At the r²SCAN level, GaSnO$_3$ (gallium tin oxide) (space group No. 162) shows a theoretical minimum vertical band gap of 2.101 eV.